DFT results

Ba2Rh2Zn (space group #166), (11-20) slab, 4.4 Å thick layer by MACE-MPA-0 (machine-learned potential) -> surface formation energy 0.52 J m⁻²
D019 WIr3, niobium replacing tungsten (NbW), substitution level 1/6 by rev-vdW-DF2 -> average DOS within approximately ±0.4 eV of the Fermi level 0.529 states/eV per atom